DFT results

crystal; system; theory; remark; result
α-cristobalite SiO₂(101) with 4.9 single Si-OH groups per nm²; "reaction Hf-O-H* + TiCl4 → Hf-O-TiCl3* + HCl (next cycle's ligand exchange; following O-H* + HfCl4 → O-HfCl3* + HCl and then O-HfCl3* + H2O → O-HfCl2(OH)* + HCl and then O-HfCl2(OH)* + H2O → O-HfCl(OH)2* + HCl and then O-HfCl(OH)2* + H2O → O-Hf(OH)3* + HCl; the grafted Hf is bonded to one O and one OH of the surface), in-plane supercell area 1.63 nm²"; rev-vdW-DF2//r²SCAN+rVV10; "r2SCAN+rVV10 missed its lab check on barriers; a lower path may exist; other bonds change too"; "barrier height with respect to the start of the path 1.02 eV; apparent barrier referenced to separated reactants -0.17 eV; reverse barrier from the adsorbed products 0.18 eV; overall energy barrier including desorption (largest rise from any state to a later one) 1.08 eV"
H-terminated Si(110) (one H per surface Si atom); etch step (*Si)(*SiH)2SiH + NH3(g) → (*Si)(*SiH)SiH(NH2) + *SiH2 (NH3 breaking the Si-Si chain bond), A_cell = 1.25 nm²; r²SCAN+rVV10; this method missed its lab check on barriers; "barrier height ΔE‡ above the adsorbed pre-reaction complex 1.82 eV; ΔE‡ measured from the separated reactants 1.66 eV; reverse barrier 1.05 eV; overall activation energy (maximum energy increase from any state to any subsequent state) 1.82 eV"